Calculated properties

amorphous InGaZnO4 of low density (5.24 g/cm³), O atom (bonded to 1 In, 1 Ga and 2 Zn at 1.92 to 2.25 Å), defect-free, quenched sample 2 / DFT (r2SCAN) (remark: such values missed their lab check; a learned potential made the glass) / quadrupole coupling C_Q of ¹⁷O 1.70 MHz / field-gradient asymmetry η 0.80